Simulation summary

Within ωB97X-D3(BJ), the gas-phase protolysis Ti(CH3O)2F2 + CH3OH → Ti(CH3O)3F + HF is found to have a Ti-F distance (reacting bond in the first reactant) of 1.78 Å, a Ti-F Mayer bond order (reacting bond in the first reactant) of 0.90, a Hirshfeld charge on the Ti in the first reactant of 0.73 e, a H-O distance (reacting bond in the second reactant) of 0.96 Å and a H-O Mayer bond order (reacting bond in the second reactant) of 0.98.